First-principles data

* rhombohedral AuCs4RbP2 (R-3m): GGA-PBEsol (remark: doubtful) static k value 17.6
* monoclinic Pb2SrCs2Se4 (C2/m), -1% equibiaxial strain in (001): r2SCAN meta-GGA static k value 11.0
* cubic AlIrTaLi (F-43m): GGA-PBEsol static k value 33.2
* trigonal MoAl2Sr2BaO9 (P-3m1): r2SCAN+D3(BJ)-ATM static k value 27.5
* monoclinic AlGaSSe2 (Cc): GGA-PBEsol static k value 9.9
* beta-Y2Si2O7 (C2/m), +0.75% biaxial strain in the (100) plane: GGA-PBEsol static k value 9.2
* orthorhombic Mg2Cd2S3Se (Amm2): GGA-PBEsol static k value 8.2
* trigonal Al3As2Sb (P3m1): GGA-PBEsol (remark: doubtful) static k value 12.5
* trigonal ZnCdMgO3 (P-3m1), uniaxial strain ∥ [0001]: -3%, transverse dimensions constant: GGA-PBEsol (remark: doubtful) static k value 16.6
* tetragonal ordered Cs1.5K0.5S (P-4m2): GGA-PBEsol static k value 7.5
* monoclinic ZnLiNaGeSe4 (Pc): GGA-PBEsol static k value 8.7
* trigonal ScK2CsP2O8 (P-3m1), uniaxially strained by +1.2% along [11-20]: r2SCAN meta-GGA static k value 9.5